Compound  Space group  Method  Remark  Hole conductivity effective mass (directional harmonic mean) [m_0]
C13H9BrN2O2Te  P2_1/c  optPBE-vdW  doubtful  5.986
OSr  Pm-3m  DFT-LDA  doubtful  0.702